N_O in the TiN(001)/m-HfO2(010)/TiN(001) stack with 7.5 excess O per nm², site coordinated to 1 Hf and 1 Ti, 1.5 Å from the electrode's surface plane at interface 1, 9.4×10¹³ cm⁻² by DFT (PBEsol) (remark: one site in one model; includes a wider rearrangement of the stack; not checked against measurements) -> formation energy at the metal gate Fermi level, chemical potentials from N2 and O2 molecules 3.63 eV
interstitial F in a stack of amorphous Al2O3 between TaN(001) electrodes with 4.8 more O per nm², 2.0 Å from the electrode's outer plane at interface 1, 8.0×10¹³ per cm² by DFT (PBEsol) (remark: one site in one model; not checked against measurements) -> defect formation energy at the electrode Fermi level, referenced to F2 molecules -2.85 eV
V_O in TiN(001)/m-ZrO2(010)/TiN(001) with 5.5×10¹⁴ cm⁻² extra O, distance to the outermost electrode plane 7.1 Å, interface 1, in ZrO2 (monoclinic), coordination 4 Zr, sheet density 9.2×10¹³ cm⁻² by HSE06 hybrid DFT (remark: one site in one model; includes a wider rearrangement of the stack; a lone defect's would differ; not checked against measurements) -> defect formation energy at the electrode Fermi level, referenced to O2 molecules 5.88 eV, E(O in the electrode on an inner N site, that N displaced towards or into the interface) − E(O at this site) 4.95 eV, E_scav(O), this site → pre-existing V_N in the electrode (negative = exothermic) 1.42 eV, energy to move O from this site to the nearer interface (negative if favorable) 3.94 eV
C on O's site in a stack of amorphous SiO2 between TiN(001) electrodes with 1.7 more O per nm², site coordinated to 2 Si and 1 Ti, 2.7 Å from the electrode's surface plane at interface 1, 8.6×10¹³ cm⁻² by DFT (PBEsol) (remark: one site in one model; the defect moves or rebonds away from this site; includes another atom's leaving its site; not checked against measurements) -> E_form at the electrode EF vs. graphite and molecular O2 6.29 eV
interstitial O in a stack of amorphous HfO2 between Pt(111) electrodes, 1.7 Å from the electrode's outer plane at interface 1, 9.9×10¹³ per cm² by LAK (remark: one site in one model; the defect moves or rebonds away from this site; includes a wider rearrangement of the stack; run without spin; not checked against measurements) -> defect formation energy at the electrode Fermi level, referenced to O2 molecules -1.64 eV
Mo on Si's site in a stack of amorphous SiO2 between Mo(110) electrodes with 1.8 more O per nm², in a-SiO2, 9.1 Å from the outermost atomic plane of the electrode at interface 1, coordinated by 4 O, 8.9×10¹³ cm⁻² by HSE06 hybrid DFT (remark: one site in one model; includes a wider rearrangement of the stack; a hybrid's energy for a metal is a doubtful reference; not checked against measurements) -> formation energy at the electrode's Fermi level (against bcc Mo and Si) 5.12 eV
F replacing O in the TaC(001)/m-HfO2(001)/TaC(001) MIM stack, distance to the outermost electrode plane 8.9 Å, interface 1, in HfO2 (monoclinic), coordination 3 Hf, sheet density 7.5×10¹³ cm⁻² by r2SCAN meta-GGA (remark: one site in one model; not checked against measurements) -> formation energy at the metal gate Fermi level, chemical potentials from F2 and O2 molecules 1.07 eV
F on O's site in a stack of amorphous HfO2 and amorphous SiO2 between TiN(001) electrodes with 1.7 more O per nm², 2.1 Å from the electrode's outer plane at interface 1 (with the amorphous HfO2), at a site bonded to 2 Hf + 1 Ti, 8.6×10¹³ per cm² by LAK (remark: one site in one model; not checked against measurements) -> formation energy at the metal gate Fermi level, chemical potentials from F2 and O2 molecules 0.40 eV
N_O in the Pt(111)/a-SiO2/Pt(111) stack, site coordinated to 2 Pt and 1 Si, 1.3 Å from the electrode's surface plane at interface 1, 9.9×10¹³ cm⁻² by DFT (PBEsol) (remark: one site in one model; not checked against measurements) -> formation energy at the metal gate Fermi level, chemical potentials from N2 and O2 molecules 1.63 eV
vacant O site in a stack of non-crystalline Al2O3 between Mo(110) contacts, in a-Al2O3, 5.7 Å from the outermost atomic plane of the electrode at interface 2, coordinated by 2 Al, 8.9×10¹³ cm⁻² by r2SCAN meta-GGA (remark: one site in one model; includes a wider rearrangement of the stack; not checked against measurements) -> defect formation energy at the electrode Fermi level, referenced to O2 molecules 5.88 eV, scavenging energy for moving this site's O to an interstitial site inside the electrode (negative = favourable) 5.12 eV, energy to move O from this site to the nearer interface (negative if favorable) 1.98 eV
interstitial H in a stack of amorphous Ta2O5 sandwiched between TiN(001) electrodes, distance to the outermost electrode plane 1.1 Å, interface 1, sheet density 8.6×10¹³ cm⁻² by r2SCAN meta-GGA (remark: one site in one model; not checked against measurements) -> defect formation energy at the electrode Fermi level, referenced to H2 molecules 0.46 eV
substitutional La_Al in the a-Al2O3-based stack between W(110) electrodes, O excess 6.2 nm⁻², in a-Al2O3, 9.5 Å from the outermost atomic plane of the electrode at interface 1, coordinated by 5 O, 8.8×10¹³ cm⁻² by HSE06 hybrid DFT (remark: one site in one model; includes a wider rearrangement of the stack; a hybrid's energy for a metal is a doubtful reference; not checked against measurements) -> formation energy at the electrode's Fermi level (against double hcp La and fcc Al) -1.05 eV
O-site vacancy in a stack of orthorhombic Hf0.5Zr0.5O2 between two TiN(111) contacts with O added at an areal density of 5.6 nm⁻², 6.3×10¹³ defects/cm² in orthorhombic Hf0.5Zr0.5O2, on sites bonded to 2 Hf and 1 Zr, 7.1 Å from the electrode's outermost atomic layer at interface 1 by r2SCAN meta-GGA (remark: one site in one model; not checked against measurements) -> defect formation energy at the electrode Fermi level, referenced to O2 molecules 6.33 eV, scavenging energy for moving this site's O to an interstitial site inside the electrode (negative = favourable) 7.46 eV, E_scav(O), this site → pre-existing V_N in the electrode (negative = exothermic) 1.40 eV, energy to move O from this site to the nearer interface (negative if favorable) 1.71 eV
Al on Ti's site in a stack of monoclinic HfO2(001) between Ti3AlC(001) electrodes, in the electrode's outer plane at interface 1, at a site bonded to 4 Al + 1 C + 1 O, 7.5×10¹³ per cm² by HSE06 hybrid DFT (remark: one site in one model; run without spin; a hybrid's energy for a metal is a doubtful reference; not checked against measurements) -> formation energy with EF pinned to the electrode's Fermi level, against fcc Al and hcp Ti 1.20 eV
N vacancy in a stack of amorphous Al2O3 sandwiched between TiN(001) electrodes, with an excess of 5.2 O per nm², located in the electrode at a distance of 4.3 Å from interface #1, CN = 6 (Ti), areal concentration 8.6×10¹³ cm⁻² by DFT (PBEsol) (remark: one site in one model; not checked against measurements) -> defect formation energy at the electrode Fermi level, referenced to N2 molecules 3.00 eV
O interstitial in a stack of monoclinic HfO2(010) between two Mo(110) electrodes, distance to the outermost electrode plane 1.4 Å, interface 2, sheet density 9.4×10¹³ cm⁻² by r2SCAN meta-GGA (remark: one site in one model; not checked against measurements) -> defect formation energy at the electrode Fermi level, referenced to O2 molecules -4.92 eV
interstitial H in a stack of amorphous SiO2 between Ru(0001) electrodes with 1.1 more O per nm², 9.7 Å from the electrode's outer plane at interface 1, in the amorphous SiO2, 10.5×10¹³ per cm² by r2SCAN meta-GGA (remark: one site in one model; a lone defect's would differ; only one void was searched; not checked against measurements) -> defect formation energy at the electrode Fermi level, referenced to H2 molecules 1.81 eV
F-for-O substitution in a metal-insulator-metal structure (W(001) electrodes, orthorhombic Hf0.5Zr0.5O2), 7.5×10¹³ defects/cm² in orthorhombic Hf0.5Zr0.5O2, on sites bonded to 1 Hf and 2 Zr, 9.0 Å from the electrode's outermost atomic layer at interface 2 by LAK (remark: one site in one model; not checked against measurements) -> formation energy at the metal gate Fermi level, chemical potentials from F2 and O2 molecules 0.15 eV
interstitial N in a stack of monoclinic HfO2(010) between W(110) electrodes, 1.3 Å from the electrode's outer plane at interface 1, 9.4×10¹³ per cm² by LAK (remark: one site in one model; not checked against measurements) -> defect formation energy at the electrode Fermi level, referenced to N2 molecules -2.55 eV
vacant O site in a stack of non-crystalline ZrO2 between Pt(111) contacts, in a-ZrO2, 3.9 Å from the outermost atomic plane of the electrode at interface 1, coordinated by 3 Zr, 9.9×10¹³ cm⁻² by HSE06 hybrid DFT (remark: one site in one model; includes another atom's leaving its site; includes a wider rearrangement of the stack; run without spin; not checked against measurements) -> defect formation energy at the electrode Fermi level, referenced to O2 molecules 1.68 eV, scavenging energy for moving this site's O to an interstitial site inside the electrode (negative = favourable) 2.57 eV, energy to move O from this site to the nearer interface (negative if favorable) 0.29 eV
Al replacing Ta in the TaN(001)/m-HfO2(001)/TaN(001) MIM stack, at interface 1, in the electrode monolayer next to the oxide, with 4 N–defect and 1 O–defect bonds, 7.5×10¹³ cm⁻² by LAK (remark: one site in one model; includes a wider rearrangement of the stack; not checked against measurements) -> formation energy at the electrode's Fermi level (against fcc Al and bcc Ta) -0.20 eV
an O vacancy in a stack of amorphous Al2O3 between Ru(0001) electrodes, 9.4 Å from the electrode's outer plane at interface 1, in the amorphous Al2O3, at a site bonded to 4 Al, 10.5×10¹³ per cm² by r2SCAN meta-GGA (remark: one site in one model; includes a wider rearrangement of the stack; a lone defect's would differ; not checked against measurements) -> defect formation energy at the electrode Fermi level, referenced to O2 molecules 4.02 eV, scavenging energy for moving this site's O to an interstitial site inside the electrode (negative = favourable) 4.96 eV, energy to move O from this site to the nearer interface (negative if favorable) 0.90 eV